Calculated properties

compound & space group & lab value & functional & remark & result \\
\hline
Mg4NiO5 & No. 12 & - & rigid-ion Morse (force field) & - & Voigt–Reuss–Hill shear modulus 103.7 GPa; VRH Young's modulus 259.2 GPa; Hill-averaged Poisson ratio 0.250; aggregate compressional wave velocity VP 8.669 km/s; aggregate shear-wave velocity VS 5.004 km/s; elastic-constant Debye temperature TD 782.0 K \\
rosiaite (PbSb2O6) & - & - & optB88-vdW & - & Voigt–Reuss–Hill shear modulus 42.30 GPa; VRH Young's modulus 110.4 GPa; C11 204.6 GPa; C12 104.3 GPa; C13 56.68 GPa; C33 94.14 GPa \\
SrZrAs2O8 & No. 12 & - & PBEsol & - & Voigt–Reuss–Hill shear modulus 34.16 GPa; VRH Young's modulus 84.26 GPa; Hill-averaged Poisson ratio 0.233; aggregate compressional wave velocity VP 4.823 km/s; aggregate shear-wave velocity VS 2.844 km/s; elastic-constant Debye temperature TD 380.8 K \\
Y2Ti2Ga2B & No. 12 & - & MACE-MPA-0 (machine-learned potential) & - & Voigt–Reuss–Hill shear modulus 26.74 GPa; VRH Young's modulus 69.34 GPa; ω_max(Γ) of the simulation cell 515.0 cm-1; Hill-averaged Poisson ratio 0.297; aggregate compressional wave velocity VP 4.293 km/s; aggregate shear-wave velocity VS 2.309 km/s \\
MgBeSe2 & No. 122 & - & SevenNet-l3i5+D3(BJ) (machine-learned potential) & - & Voigt–Reuss–Hill shear modulus 25.60 GPa; VRH Young's modulus 67.72 GPa; C11 98.62 GPa; C12 55.53 GPa; C13 51.84 GPa; C33 69.84 GPa \\
MoPd8 & No. 139 & - & MEAM (force field) & - & Voigt–Reuss–Hill shear modulus 55.82 GPa; VRH Young's modulus 153.8 GPa; C11 302.8 GPa; C12 139.1 GPa; C13 187.9 GPa; C33 250.2 GPa \\
CdHg4S2Se3 & No. 119 & - & Stillinger-Weber (force field) & - & Voigt–Reuss–Hill shear modulus 23.22 GPa; VRH Young's modulus 61.26 GPa; C11 90.16 GPa; C12 34.37 GPa; C13 44.60 GPa; C33 80.83 GPa \\
CaMgRu2O6 & No. 149 & - & HSEsol & not the ground state; doubtful & Voigt–Reuss–Hill shear modulus 55.49 GPa; VRH Young's modulus 145.4 GPa; ω_max(Γ) of the simulation cell 720.4 cm-1; mixing energy relative to CaRuO3 and MgRuO3 in the P6322 structure -61.70 meV/atom; Hill-averaged Poisson ratio 0.310; aggregate compressional wave velocity VP 6.290 km/s \\
ZrIrGa2 & No. 63 & - & SevenNet-l3i5 (machine-learned potential) & - & Voigt–Reuss–Hill shear modulus 14.35 GPa; VRH Young's modulus 41.68 GPa; Hill-averaged Poisson ratio 0.452; aggregate compressional wave velocity VP 3.983 km/s; aggregate shear-wave velocity VS 1.181 km/s; elastic-constant Debye temperature TD 155.7 K \\
BaEu3H4Cl4 & No. 107 & - & PET-OMat-S (machine-learned potential) & - & Voigt–Reuss–Hill shear modulus 18.62 GPa; VRH Young's modulus 47.93 GPa; ω_max(Γ) of the simulation cell 950.1 cm-1; mixing energy relative to EuHCl and BaHCl in the P4/nmm structure 21.67 meV/atom; Hill-averaged Poisson ratio 0.287; aggregate compressional wave velocity VP 3.507 km/s \\
MgBrAt & No. 12 & - & PET-MAD-S 1.6+D3(BJ) (machine-learned potential) & - & Voigt–Reuss–Hill shear modulus 9.89 GPa; VRH Young's modulus 24.70 GPa; Hill-averaged Poisson ratio 0.249 \\
HfSn2SiO8 & No. 71 & - & SevenNet-l3i5 (machine-learned potential) & - & Voigt–Reuss–Hill shear modulus 88.88 GPa; VRH Young's modulus 231.0 GPa; Hill-averaged Poisson ratio 0.299; aggregate compressional wave velocity VP 6.716 km/s; aggregate shear-wave velocity VS 3.594 km/s; elastic-constant Debye temperature TD 529.4 K \\
BaSrO2 & P4/mmm & - & PBEsol+D3 & - & Voigt–Reuss–Hill shear modulus 49.63 GPa; VRH Young's modulus 125.0 GPa; C11 147.8 GPa; C12 64.21 GPa; C13 44.73 GPa; C33 177.0 GPa \\
Hg8MgCdSe8Te2 & C2 & - & PET-MAD-S 1.6+D3(BJ) (machine-learned potential) & - & Voigt–Reuss–Hill shear modulus 12.28 GPa; VRH Young's modulus 33.88 GPa; ω_max(Γ) of the simulation cell 280.2 cm-1; mixing energy relative to Hg4CdSe4Te and Hg4MgSe4Te in the Imm2 structure 0.264 meV/atom; Hill-averaged Poisson ratio 0.379; aggregate compressional wave velocity VP 2.947 km/s \\
CsKScInO4 & P-1 & - & SevenNet-l3i5 (machine-learned potential) & - & Voigt–Reuss–Hill shear modulus 42.38 GPa; VRH Young's modulus 108.8 GPa; ω_max(Γ) of the simulation cell 498.5 cm-1; mixing energy relative to K2ScInO4 and Cs2ScInO4 in the P2/m structure 18.00 meV/atom; Hill-averaged Poisson ratio 0.284; aggregate compressional wave velocity VP 5.218 km/s \\
Cs3TlGa2O6 & No. 12 & - & PBEsol & - & Voigt–Reuss–Hill shear modulus 34.57 GPa; VRH Young's modulus 92.82 GPa; ω_max(Γ) of the simulation cell 476.3 cm-1; mixing energy relative to CsTlO2 and CsGaO2 in the R-3m structure 12.61 meV/atom; Hill-averaged Poisson ratio 0.343; aggregate compressional wave velocity VP 4.406 km/s \\
Pd3AuCu & No. 15 & - & SevenNet-0 (machine-learned potential) & - & Voigt–Reuss–Hill shear modulus 31.85 GPa; VRH Young's modulus 89.74 GPa; Hill-averaged Poisson ratio 0.409; aggregate compressional wave velocity VP 4.055 km/s; aggregate shear-wave velocity VS 1.592 km/s; elastic-constant Debye temperature TD 216.3 K \\
Sn3GeS4Se4 & No. 6 & - & PET-OMat-S+D3(BJ) (machine-learned potential) & - & Voigt–Reuss–Hill shear modulus 17.15 GPa; VRH Young's modulus 43.98 GPa; Hill-averaged Poisson ratio 0.282 \\
ordered ZnS0.8Se0.2 & No. 82 & - & SevenNet-0+D3(BJ) (machine-learned potential) & - & Voigt–Reuss–Hill shear modulus 28.58 GPa; VRH Young's modulus 75.96 GPa; C11 105.2 GPa; C12 54.30 GPa; C13 62.33 GPa; C33 97.12 GPa \\
Pd5Ni2 & No. 139 & - & MEAM (force field) & - & Voigt–Reuss–Hill shear modulus 58.17 GPa; VRH Young's modulus 158.4 GPa; C11 295.7 GPa; C12 123.8 GPa; C13 164.6 GPa; C33 223.8 GPa \\
Nb8RuIr3Co12 & No. 166 & - & SevenNet-l3i5 (machine-learned potential) & - & Voigt–Reuss–Hill shear modulus 65.99 GPa; VRH Young's modulus 181.8 GPa; C11 340.1 GPa; C12 197.3 GPa; C13 196.2 GPa; C33 363.4 GPa \\
Pb2CN2Cl2 & No. 12 & - & PBEsol & - & Voigt–Reuss–Hill shear modulus 14.99 GPa; VRH Young's modulus 40.22 GPa; Hill-averaged Poisson ratio 0.341; aggregate compressional wave velocity VP 3.223 km/s; aggregate shear-wave velocity VS 1.582 km/s; elastic-constant Debye temperature TD 192.3 K \\
La2AlSi & Pmc21 & - & PET-OMAD-S (machine-learned potential) & - & Voigt–Reuss–Hill shear modulus 24.19 GPa; VRH Young's modulus 63.52 GPa; Hill-averaged Poisson ratio 0.313; aggregate compressional wave velocity VP 4.112 km/s; aggregate shear-wave velocity VS 2.146 km/s; elastic-constant Debye temperature TD 240.4 K \\
KRbLi2Te2 & No. 99 & - & PBEsol & - & Voigt–Reuss–Hill shear modulus 11.66 GPa; VRH Young's modulus 29.30 GPa; mixing energy relative to RbLiTe and KLiTe in the P4/nmm structure 3.007 meV/atom; Hill-averaged Poisson ratio 0.257; aggregate compressional wave velocity VP 3.147 km/s; aggregate shear-wave velocity VS 1.800 km/s \\
CaBi2O4 & C2/m & - & SevenNet-l3i5 (machine-learned potential) & - & Voigt–Reuss–Hill shear modulus 25.61 GPa; VRH Young's modulus 65.46 GPa; Hill-averaged Poisson ratio 0.278; aggregate compressional wave velocity VP 3.476 km/s; aggregate shear-wave velocity VS 1.929 km/s; elastic-constant Debye temperature TD 244.1 K \\
Mg3InO & No. 221 & - & SevenNet-0 (machine-learned potential) & - & Voigt–Reuss–Hill shear modulus 32.69 GPa; VRH Young's modulus 79.78 GPa; C11 92.66 GPa; C12 24.93 GPa; C44 31.94 GPa; ω_max(Γ) of the simulation cell 282.5 cm-1 \\
Zr2TiPd3GeSi2 & No. 44 & - & SevenNet-l3i5 (machine-learned potential) & - & Voigt–Reuss–Hill shear modulus 33.05 GPa; VRH Young's modulus 91.64 GPa; ω_max(Γ) of the simulation cell 294.8 cm-1; mixing energy relative to Ti3Pd3GeSi2 and Zr3Pd3GeSi2 in the Imm2 structure 8.758 meV/atom; Hill-averaged Poisson ratio 0.386; aggregate compressional wave velocity VP 5.149 km/s \\
Ga4AlP4Sb & No. 8 & - & SevenNet-l3i5 (machine-learned potential) & - & Voigt–Reuss–Hill shear modulus 35.88 GPa; VRH Young's modulus 91.40 GPa; Hill-averaged Poisson ratio 0.274; calculated Vickers hardness (empirical relation) 5.418 GPa; aggregate compressional wave velocity VP 5.304 km/s; aggregate shear-wave velocity VS 2.961 km/s \\
cubic KTaO3 & - & shear modulus 124 GPa, Young's modulus 316 GPa, Poisson's ratio 0.27, Debye temperature 594 K (cubic perovskite, from elastic constants) & SevenNet-l3i5+D3(BJ) (machine-learned potential) & - & Voigt–Reuss–Hill shear modulus 116.3 GPa; VRH Young's modulus 289.8 GPa; Hill-averaged Poisson ratio 0.246; aggregate compressional wave velocity VP 7.073 km/s; aggregate shear-wave velocity VS 4.104 km/s; elastic-constant Debye temperature TD 578.2 K \\
Pd2Au2Al & I4/mmm & - & SevenNet-0 (machine-learned potential) & - & Voigt–Reuss–Hill shear modulus 23.86 GPa; VRH Young's modulus 67.87 GPa; C11 158.7 GPa; C12 128.6 GPa; C13 146.6 GPa; C33 174.5 GPa \\
MgIn8 & No. 139 & - & PET-OMAD-S (machine-learned potential) & doubtful: it relaxed to a cell whose proportions differ from the given one's by over 8% & Voigt–Reuss–Hill shear modulus 6.27 GPa; VRH Young's modulus 17.92 GPa; C11 52.84 GPa; C12 32.08 GPa; C13 39.87 GPa; C33 44.30 GPa \\
Hf4FeSi & P4/mcc & - & SevenNet-l3i5 (machine-learned potential) & - & Voigt–Reuss–Hill shear modulus 24.47 GPa; VRH Young's modulus 69.34 GPa; C11 177.1 GPa; C12 126.5 GPa; C13 125.3 GPa; C33 150.1 GPa \\